diamond cubic Si in Fd-3m, O-Zn pair (O_i–Zn_Si), charge -1, spin 1/2, about Cs symmetry, nucleus: Si with 4 Si at 2.36 to 2.37 Å, 5.56 Å from the atom with the most spin by PBEsol on HSE06 geometries -> spin density integrated over the atom's Voronoi cell 0.053 electrons
quartz (SiO2) in P3_221, Y on the Si site, charge +1, spin 1, about C1 symmetry, nucleus: Si with 4 O at 1.59 to 1.67 Å, 3.94 Å from the atom with the most spin by r2SCAN on HSE06 geometries (remark: a lower, rearranged state exists) -> spin density integrated over the atom's Voronoi cell -0.010 electrons